crystal	system	functional	remark	result
pristine W(110)	Mo(CO)6 adsorbed on a full inhibitor layer of (dimethylamino)dimethyl(octyl)silane (bound by SiMe2(nOct)(NMe2) → SiC11H26N* + CH3*; 1.3 per nm²), supercell area of 1.48 nm²	r²SCAN+rVV10	it binds more strongly between the inhibitors	shortest oxygen–hydrogen distance, from the molecule to an inhibitor 2.63 Å; height of the precursor Mo atom above the topmost heavy atom of the undisturbed layer 0.0 Å; net molecular charge in the adsorbed state (Bader partitioning) -0.04 e
pristine Rh(111)	tricarbonyl(trimethylenemethane)ruthenium adsorbed on a full inhibitor layer of (dimethylamino)trimethylsilane (bound by SiMe3(NMe2) → SiC5H14N* + ½ H2; 2.0 per nm²), supercell area of 0.99 nm²	r²SCAN+rVV10	r2SCAN+rVV10's magnetism here may be an artefact	shortest oxygen–hydrogen distance, from the molecule to an inhibitor 2.54 Å; height of the precursor Ru atom above the topmost heavy atom of the undisturbed layer 1.2 Å; net molecular charge in the adsorbed state (Bader partitioning) -0.04 e
amorphous HfO2 surface bearing 6.7 OH groups per nm²	Hf(NO3)4 adsorbed on a full inhibitor layer of aniline (bound by aniline + OH* → C6H6N* + H2O; 4.2 per nm²), supercell area of 1.19 nm²	r²SCAN+rVV10	one patch of a glass that a learned potential made	shortest oxygen–hydrogen distance, from the molecule to an inhibitor 2.51 Å; height of the precursor Hf atom above the topmost heavy atom of the undisturbed layer 1.4 Å; net molecular charge in the adsorbed state (Bader partitioning) -0.06 e
pristine Co(0001)	tricarbonyl(trimethylenemethane)ruthenium adsorbed on a full inhibitor layer of butanal (bound by butanal → C4H7O* + ½ H2; 6.1 per nm²), supercell area of 1.47 nm²	r²SCAN+rVV10	-	shortest oxygen–hydrogen distance, from the molecule to an inhibitor 2.54 Å; height of the precursor Ru atom above the topmost heavy atom of the undisturbed layer 3.7 Å; net molecular charge in the adsorbed state (Bader partitioning) -0.02 e
TiN(111) + 1 ML O (next-layer N sites) + 1/3 ML H (on O)	tricarbonyl(trimethylenemethane)ruthenium adsorbed on a full inhibitor layer of 3-hexyne (bound by hexyne + H* → C6H11*; 3.1 per nm²), supercell area of 1.62 nm²	r²SCAN+rVV10	-	shortest oxygen–hydrogen distance, from the molecule to an inhibitor 2.62 Å; height of the precursor Ru atom above the topmost heavy atom of the undisturbed layer 2.6 Å; net molecular charge in the adsorbed state (Bader partitioning) -0.02 e
bare CoSi2(111) slab with a Si-Co-Si top trilayer	tricarbonyl(trimethylenemethane)ruthenium adsorbed on a full inhibitor layer of aniline (bound by aniline → C6H6N* + H*; 3.6 per nm²), supercell area of 1.10 nm²	r²SCAN+rVV10	-	shortest oxygen–hydrogen distance, from the molecule to an inhibitor 2.54 Å; height of the precursor Ru atom above the topmost heavy atom of the undisturbed layer 1.9 Å; net molecular charge in the adsorbed state (Bader partitioning) -0.03 e
pristine Cu(111)	tricarbonyl(trimethylenemethane)ruthenium adsorbed on a full inhibitor layer of butyltrihydroxysilane (bound by Si(nBu)(OH)3 → SiC4H11O3* + ½ H2; 5.4 per nm²), less one molecule per cell,, supercell area of 1.48 nm²	r²SCAN+rVV10	the reference layer relaxed to a lower form	shortest oxygen–hydrogen distance, from the molecule to an inhibitor 2.66 Å; height of the precursor Ru atom above the topmost heavy atom of the undisturbed layer 2.7 Å; net molecular charge in the adsorbed state (Bader partitioning) -0.01 e
amorphous Al2O3 with 7.2 OH per nm²	Mo(CO)6 adsorbed on a full inhibitor layer of octylphosphonic acid (bound by OctPO3H2 → OctPO3H2*; 4.5 per nm²), 1.11 nm² cell	r²SCAN+rVV10	one patch of a glass that a learned potential made; the reference layer relaxed to a lower form; the slab has a lower form	shortest oxygen–hydrogen distance, from the molecule to an inhibitor 2.50 Å; height of the precursor Mo atom above the topmost heavy atom of the undisturbed layer 1.5 Å; net molecular charge in the adsorbed state (Bader partitioning) -0.03 e
amorphous Ta2O5 with 4.7 OH per nm²	tricarbonyl(trimethylenemethane)ruthenium adsorbed on a full inhibitor layer of butylphosphonic acid (bound by BuPO3H2 + OH* → PC4H10O3* + H2O; 4.7 per nm²), 1.27 nm² cell	r²SCAN+rVV10	one patch of a glass that a learned potential made; the slab has a lower form	shortest oxygen–hydrogen distance, from the molecule to an inhibitor 2.59 Å; height of the precursor Ru atom above the topmost heavy atom of the undisturbed layer 1.1 Å; net molecular charge in the adsorbed state (Bader partitioning) 0.00 e
pristine Mo(110)	MoO2Cl2 adsorbed on a full inhibitor layer of 1-octanethiol (bound by OctSH → C8H17S* + ½ H2; 5.9 per nm²), less one molecule per cell,, supercell area of 1.54 nm²	r²SCAN+rVV10	it binds more strongly between the inhibitors; the adsorbed precursor has a lower state, perhaps behind a barrier; the reference layer relaxed to a lower form	shortest oxygen–hydrogen distance, from the molecule to an inhibitor 2.48 Å; height of the precursor Mo atom above the topmost heavy atom of the undisturbed layer 1.3 Å; net molecular charge in the adsorbed state (Bader partitioning) -0.37 e
bare Ru(0001)	RuO4 adsorbed on a full inhibitor layer of (dimethylamino)dimethyl(octyl)silane (bound by SiMe2(nOct)(NMe2) → SiC12H28N* + ½ H2; 1.9 per nm²), 1.57 nm² cell	r²SCAN+rVV10	the adsorbed precursor is ionized, so this holds only at about one per cell; the inhibitors move aside, over an unknown barrier	shortest oxygen–hydrogen distance, from the molecule to an inhibitor 2.22 Å; height of the precursor Ru atom above the topmost heavy atom of the undisturbed layer -4.2 Å; net molecular charge in the adsorbed state (Bader partitioning) -0.73 e